## KNbO3 (perovskite), (001) film at -1% biaxial strain, space group Cm, pseudocubic axes a ≤ b, single domain at 0 K and fixed strain
PBEsol results
remark: the same calculation in r2SCAN+rVV10 missed its lab check; functionals give different space groups; the cell is polar, so this may be a frozen ferroelectric's response; r2SCAN+rVV10 missed a lab check of how strain shifts anatase's soft mode
polarization induced by 1 MV/cm (normal to the film, in the softer sense): 1.90 μC/cm²
energy density stored at 1 MV/cm (normal to the film, in the softer sense): 0.96 J/cm³

## Cu (space group Fm-3m), cleavage through a sheet of interstitial H in the (110) plane, 2.77 H per nm² or 1 per 4 primitive cells of the plane, neutral cell, cut between atomic planes 1.26 Å apart
PBEsol on rescaled r²SCAN geometries results
remark: not checked against measurements
change in the rigid work of separation per H atom (from the pure crystal's): -0.46 eV
peak traction (in rigid separation, estimated at r2SCAN's peak opening): 23.0 GPa
relative change in the peak traction (from the pure crystal's, estimated at r2SCAN's peak opening): -4.2 %

## N_O defect in a-In-Ga-Zn-O with a cation ratio of In:Ga:Zn = 2:1:3, O site with Ga–O = 1.78 Å and Zn–O = 1.88, 1.97 Å before defect formation
DD-PBE0 results
remark: a learned potential made the glass; not checked against measurements, and a related check on crystals missed; one site in one model
transition level below conduction band (+1/-1): 0.68 eV
transition level above valence band (+1/-1): 2.35 eV

## two-atom system of uncharged Sc and Ba in free space, energies in the center-of-mass system, collision at zero impact parameter, lowest state found
scalar-relativistic ωB97M-V results
remark: not checked against measurements
distance of closest approach (at 1000 eV): 0.612 Å
distance of closest approach (at 3000 eV): 0.4278 Å

## clean W(110), tetrakis(dimethylamido)molybdenum adsorbed on a full inhibitor layer of butanethiol (bound by BuSH → C4H9* + S* + ½ H2; 2.7 per nm²), 1.48 nm² of surface per supercell
rev-vdW-DF2//r²SCAN+rVV10 results
remark: not checked against measurements
molecular adsorption energy (negative if bound): -0.88 eV

## a-InGaO (In:Ga = 1:5), O atom (neighbours Ga at 1.88 Å (which has 3 O), Ga at 1.89 Å (4 O), In at 2.19 Å (5 O); 2.31 Å from the defect) at an O vacancy holding one H (charge 0; as H on metal; the missing O was bonded to 1 In and 3 Ga; nearest metals Ga at 1.9 Å, Ga at 2.1 Å, In at 2.3 Å, Ga at 2.3 Å and In at 3.5 Å)
LAK on r²SCAN geometries results
remark: not checked against measurements; a learned potential made the glass; it may ionize in a larger cell; this form is never the stable one in HSE06
isotropic ¹⁷O hyperfine coupling: -72.6 MHz
principal ¹⁷O hyperfine value (smallest in size): -64.2 MHz
principal ¹⁷O hyperfine value (middle in size): -64.5 MHz
principal ¹⁷O hyperfine value (largest in size): -89.0 MHz

## HCHO* on Si-terminated C54-TiSi2(111)
r²SCAN+rVV10//rev-vdW-DF2 results
remark: the same calculation in rev-vdW-DF2 missed its lab check
adsorption energy (negative if bound): -1.73 eV
formation energy (against CH4(g), H2O(g) and H2(g)): 0.88 eV

## zinc oxide (ZnO), interstitial H paired with an O vacancy defect, charge +1, C3v symmetry, local vibrational mode: the highest of 2, 2-fold degenerate
r2SCAN results
remark: the H fills the vacancy
isotope shift of the harmonic wavenumber (D in place of the defect's H): -239.9 cm-1
harmonic H/D wavenumber ratio (D in place of the defect's H): 1.370

## AlH3(N(CH3)3) adsorbed on Al-terminated RuAl(100) precovered with 2.5 acac per nm², 1.61 nm² cell, acac: acetylacetonate
rev-vdW-DF2 results
remark: this method missed its lab check on clean surfaces
adsorption energy (negative if bound): -1.75 eV

## the gas-phase dissociative electron attachment e⁻ + Mo(OAc)3 → Mo(OAc)2 + OAc⁻
PBE0-D3(BJ)//ωB97X-D3(BJ) results
remark: not checked against measurements
thermochemical threshold energy at 0 K: 0.94 eV

## Ru(0001) with a quarter monolayer of atomic oxygen adsorbed at hcp hollows in a (2×2) arrangement, Cl atom (bonded to Mo; one of 2 alike) of intact adsorbed MoOCl4, at a coverage of 0.99/nm²
PBEsol ΔSCF on r²SCAN+rVV10 geometries results
remark: its lab check passed, but had no case like this; at best metastable, as a reacted form is lower
core-level Cl 2p3/2 binding energy (from the Fermi level, calibrated to one measured line): 197.63 eV

## a-InGaO (In:Ga = 1:2), In atom (bonded to 6 O at 2.07 to 2.23 Å), quenched structure 2, no defects
r²SCAN with semicore states results
remark: such values missed their lab check, which had only other elements; a learned potential made the glass
quadrupole coupling C_Q of ¹¹⁵In: 154 MHz

## β-Si3N4(0001) with 6.0 OH/nm² and 6.0 NH/nm², 3-hexyne adsorbed, 1.50 nm² of surface per supercell
HSE06-D3(BJ)//r²SCAN+rVV10 results
remark: not checked against measurements; the slab has a lower form
molecular adsorption energy (negative if bound): -0.67 eV

## pristine TiN(100) against an amorphous SiO2 surface carrying 4.1 OH groups per nm², initial uptake of MoOF4 after the inhibitor bis(dimethylamino)dimethylsilane (100 Pa; a layer with a one-molecule gap in each cell wherever it stays), precursor partial pressure 10 Pa
transition-state theory on rev-vdW-DF2//r²SCAN+rVV10 (no better than guessing on published processes) results
remark: this method missed its lab check on sticking probabilities; first steps on ideal surfaces, not a film's selectivity; one patch of a glass that a learned potential made; the slab has a lower form; this approach missed its lab check on selectivity
log10 of the uptake rate on TiN(100) over that on SiO2 (250 °C): 6.5

## rhombohedral AlLaO3 (space group R-3c), N-for-O substitution paired with a Mg-for-Al substitution, charge +3, C1 symmetry, local vibrational mode: the highest of 2 found about its light atoms, mainly a stretch of O-N
RPBE at r²SCAN's lattice results
remark: its lab check passed, but had no case like this; the defect has a further local mode, which wasn't calculated
harmonic wavenumber: 1054 cm-1

## Al/F co-substituted polar orthorhombic HfO2, Al at 12.5% of the cation sublattice and F at 6.25% of the anion sublattice, 0 GPa, Hf28Al4O60F4 quasirandom supercell, single configuration, single domain, 1-axis on the long axis, 3-axis on the polarization vector as defined from cubic fluorite
HSE06 results
remark: not checked against measurements; a more distorted form of the stress-free polar phase is lower
piezoelectric constant d33,f of a clamped film (along c): -6.32 pm/V

## a-InGaZnO (In:Ga:Zn = 2:2:1), In atom (bonded to 5 O at 2.04 to 2.28 Å), quenched structure 2, no defects
LAK on r²SCAN geometries results
remark: such values missed their lab check, which had only other elements; a learned potential made the glass
quadrupole coupling C_Q of ¹¹⁵In: -162 MHz

## Rh (space group Fm-3m), uniaxial deformation normal to the (111) planes, Poisson effect suppressed
r2SCAN results
remark: run without spin, though a magnetic state lies lower at the highest stress; past the first instability in r2SCAN
in-plane normal stress (along [1-10], at the highest stress, positive in tension): 15.8 GPa
in-plane normal stress (perpendicular to [1-10] in the plane, at the highest stress, positive in tension): 15.8 GPa
shortest Rh-Rh distance (among the unstrained crystal's neighbours, at the highest stress): 2.69 Å
longest Rh-Rh distance (among the unstrained crystal's neighbours, at the highest stress): 3.07 Å

## gaseous tetramethoxohafnium (Hf(OMe)4), Hf atom (bonded to 4 O), single molecule in vacuum
r²SCAN+rVV10 results
bond length Hf-O: 1.92 Å

## aqueous cleavage of the Si-Si bond of Si(SiH3)(PH2)(OH)-SiH3 (a cluster model of silicon with phosphorus) by F⁻, with 3 extra explicit water molecules and 1 M etchant, via an associative route
ωB97M-V/SMD//B3LYP-D4 results
remark: this method missed its lab check
Gibbs energy of the reactant complex relative to the separated reactants (25 °C): 24.5 kJ/mol
Gibbs energy of the first transition state relative to the separated reactants (Si-F forms, 25 °C): 39.1 kJ/mol
Gibbs energy of the first intermediate relative to the separated reactants (adduct, 25 °C): 27.8 kJ/mol
Gibbs energy of the second transition state relative to the separated reactants (Si-Si breaks, 25 °C): 65.3 kJ/mol
Gibbs energy of the second intermediate relative to the separated reactants (with the bond broken and a new group on the center, 25 °C): 47.0 kJ/mol
Gibbs energy of the third transition state relative to the separated reactants (H transfer, 25 °C): 50.0 kJ/mol

## a-SiO2 (4.1 OH/nm²), reaction O-H* + Ru(tmm)(CO)3 → O-Ru(CO)3(tmm·H)* (Ru(tmm)(CO)3 = tricarbonyl(trimethylenemethane)ruthenium) at a full inhibitor layer of (3-aminopropyl)triethoxysilane (bound by APTES + H* → SiC7H18NO2* + C2H6O; 1.4 per nm²), less one molecule per cell,, 1.45 nm² of surface per supercell
ωB97M-V//r²SCAN+rVV10 results
remark: not checked against measurements; one patch of a glass that a learned potential made; the slab has a lower form
reaction energy (from the separated reactants to the adsorbed products): -0.96 eV

## aqueous cleavage of the Si-Si bond of Si(OSiH3)3-SiH3 (a cluster model of silicon under its native oxide) by water, +3 explicit H2O, pure H2O, associative
PBE0-D3(BJ)/SMD//B3LYP-D4 results
remark: this method missed its lab check
Gibbs energy barrier at 25 °C (largest rise from the reactants or any minimum reached first): 116.7 kJ/mol
log10 of the Eyring rate per bond in s⁻¹ (25 °C, in pure water): -7.6

## (2×1)-reconstructed Si(100) surface with each dimer atom capped by one H, C atom (in C5H13O2Si; bonded to 3 H and C) of the adsorbed product of the step Si-H* + Si(nPr)(OMe)3 → Si-Si(nPr)(OMe)2* + MeOH, at a coverage of 0.85/nm²
PBEsol ΔSCF on r²SCAN+rVV10 geometries results
remark: its lab check passed, but had no case like this; the product may have lower forms
core-level C 1s binding energy (from the vacuum level of the adsorbate-free surface, calibrated to one measured line): 289.60 eV

## reaction Ir(cod)* + O* → Ir* + cyclo[CH(O)CH2CH2CHCHCH2CH2CH]* on Ir(211), cod: 1,5-cyclooctadiene
RPBE//rev-vdW-DF2 results
remark: this method puts whole depositions too far uphill
reaction energy (each species adsorbed separately): 1.30 eV